* tetragonal Si2 W1 (I4/mmm, tetragonal), randomly distributed P_Si substitutional defects, 5.8 defects per 100 lattice sites, i.e. 9% of the Si sublattice, static lattice, directionally averaged: LDA + Kubo-Greenwood on PBEsol geometries (remark: not checked against measurements; the extrapolation to zero broadening is over 20% unsure; the host has few or slow carriers, so it may be off severalfold) ρ0 27.8 μΩ·cm, residual resistivity per unit defect concentration 4.8 μΩ cm per % of sites
* amorphous CaSi2, melt-quenched, atoms at rest: PBEsol + Kubo-Greenwood (remark: the same calculation in r2SCAN missed its lab check on glasses; the true value may be far higher, owing to localization; such Si-rich glasses come out far too low; functionals differ widely on it; a learned potential made the glass) ρ_res 646 μΩ·cm